DFT results

(001) K2TeSe3 surface (P21/c), 12.5 Å film by r²SCAN => ionization energy 5.47 eV